{"compound": "HfN6Np3Zr2", "space_group": "C2/m", "method": "DFT (r2SCAN)", "energy of formation [eV/atom]": -1.80}
{"compound": "Ba2CeNiO5", "space_group": "Cmc21", "method": "r2SCAN+U shifted to the HSE06 gap", "refractive index at 589 nm (along a)": 2.13, "refractive index at 589 nm (along b)": 2.12, "refractive index at 589 nm (along c)": 1.98}
{"compound": "CeCuAsH", "space_group": "P-3m1", "method": "DFT (r2SCAN)", "band centre from the Fermi level (filled shells, As 4s) [eV]": -11.33, "electrons per atom (filled shells, As 4p)": 3.9, "band centre from the Fermi level (filled shells, As 4p) [eV]": -3.21, "electrons per atom (filled shells, H 1s)": 1.2, "band centre from the Fermi level (filled shells, H 1s) [eV]": -5.17}
{"compound": "CsRbPtTe2", "space_group": "Imm2", "method": "r2SCAN+rVV10", "electron mass (along a) [m_e]": 0.34, "electron mass (along b) [m_e]": 0.52, "electron mass (along c) [m_e]": 4.4}
{"compound": "Li8O6Rh", "space_group": "R-3", "method": "DFT (r2SCAN)", "field gradient Vzz (Rh) [×10²¹ V/m²]": -18.7, "field gradient's asymmetry (Rh)": 0.02, "field gradient Vzz (O) [×10²¹ V/m²]": 9.75, "field gradient's asymmetry (O)": 0.13, "quadrupole coupling size (O) [MHz]": 6.04, "highest NQR line (O) [MHz]": 1.81}
{"compound": "HfN4Y2Zr", "space_group": "P2/m", "method": "DFT (r2SCAN)", "elastic constant (C46) [GPa]": 15.0}
{"compound": "Y2Pt6P", "space_group": "R-3m", "method": "DFT (r2SCAN)", "absorption of a small sphere in water (400 to 700 nm) [μm²/μm³]": 15, "absorption of a small sphere in water (700 to 1350 nm) [μm²/μm³]": 4.3}
{"compound": "Ga3IrSc3", "space_group": "C2/m", "method": "DFT (r2SCAN)", "nearest neighbours (Ir–Ga) [Å]": 2.46, "nearest neighbours (Ga–Ga) [Å]": 2.52, "nearest neighbours (Sc–Ir) [Å]": 2.79, "nearest neighbours (Sc–Ga) [Å]": 2.85}
{"compound": "BiCa2Pd6Sb", "space_group": "C2/m", "method": "DFT (r2SCAN)", "permittivity at 633 nm (ε1)": -7.1, "permittivity at 633 nm (ε2)": 17}
{"compound": "AlAu2GaY", "space_group": "P4/nmm", "method": "DFT (r2SCAN)", "states at the Fermi level [per eV per atom]": 0.39}
{"compound": "C20H22Br2N2O2", "space_group": "P-1", "method": "hybrid DFT (HSE06)", "calculated least direct gap [eV]": 3.32, "calculated band gap with spin-orbit coupling [eV]": 3.14}
{"compound": "Mg4Pd15Sb", "space_group": "P4/mmm", "method": "DFT (r2SCAN)", "mean Bader basin volume (Mg) [Å³]": 5.4, "mean Bader basin volume (Pd) [Å³]": 18.0, "mean Bader basin volume (Sb) [Å³]": 16.6}
{"compound": "LaN", "space_group": "Pmmn", "method": "DFT (r2SCAN)", "quadrupole coupling size (N) [MHz]": 0.112, "highest NQR line (N) [MHz]": 0.094}
{"compound": "NbPd2Pt3", "space_group": "P21/m", "method": "DFT (r2SCAN)", "remark": "metallic, and in good metals electrons carry most of the heat", "bulk over shear modulus": 2.60, "longitudinal sound speed [km/s]": 4.78, "transverse sound speed [km/s]": 2.41, "mean sound speed [km/s]": 2.70, "Debye temperature [K]": 324, "minimum lattice thermal conductivity [W/(m K)]": 0.86}
{"compound": "Ni8Pt2Rh", "space_group": "C2/m", "method": "DFT (r2SCAN)", "sizes of spin moments (with spin-orbit coupling, Ni) [μB]": 0.89, "sizes of spin moments (with spin-orbit coupling, Rh) [μB]": 0.90, "sizes of spin moments (with spin-orbit coupling, Pt) [μB]": 0.36, "net spin moment (with spin-orbit coupling) [μB per formula unit]": 8.14}
{"compound": "Ca2Sb4Sc3", "space_group": "P21/c", "method": "r2SCAN+rVV10", "states at Fermi level with spin-orbit coupling [per eV per atom]": 0.45}
{"compound": "IrMoNbPt", "space_group": "Pmmm", "method": "DFT (r2SCAN)", "electrons per atom (filled shells, Pt 5d)": 8.7, "band centre from the Fermi level (filled shells, Pt 5d) [eV]": -4.35}
{"compound": "Mo8P5", "space_group": "Pm", "method": "DFT (r2SCAN)", "mean Bader basin volume (Mo) [Å³]": 14.0, "mean Bader basin volume (P) [Å³]": 14.7}
{"compound": "HoN6Tm5", "space_group": "C2/m", "method": "hybrid DFT (HSE06)", "remark": "4f levels left out", "calculated least direct gap [eV]": 1.53}
{"compound": "CuHf3Rh2", "space_group": "P4/mmm", "method": "DFT (r2SCAN)", "interband ε2 (3 eV)": 6.8, "interband ε2 (5 eV)": 12}
{"compound": "Al3PtSc2", "space_group": "R-3m", "method": "DFT (r2SCAN)", "permittivity at 633 nm (ε1)": -6.5, "permittivity at 633 nm (ε2)": 18}
{"compound": "C11H11N3O7", "space_group": "P-1", "method": "r2SCAN+rVV10", "electron mass (at 8° from c) [m_e]": 1.5, "electron mass (at 8° from the normal to the bc plane) [m_e]": 2.7, "electron mass (at 4° from the normal to the ac plane) [m_e]": 19}
{"compound": "KNa3Cu2As2", "space_group": "Pm", "method": "DFT (r2SCAN)", "quadrupole coupling size (Cu) [MHz]": 45.6, "highest NQR line (Cu) [MHz]": 23.0}
{"compound": "Mg3Pd2Y3Zn", "space_group": "P-62m", "method": "DFT (r2SCAN)", "wavelength (dip in reflectance) [nm]": 410, "reflectance (dip in reflectance) [%]": 52}